DFT results

| Compound | Symmetry | Functional | Elastic constant C44 [GPa] | Poisson's ratio (Voigt–Reuss–Hill average) | Longitudinal sound velocity v_l (polycrystalline) [km s⁻¹] | Polycrystalline transverse sound velocity [km s⁻¹] | θ_D from elastic constants [K] |
|---|---|---|---|---|---|---|---|
| FeCo2Al3 | I4/mmm | GGA-PBEsol | 152.4 | 0.227 | 7.682 | 4.568 | 671.1 |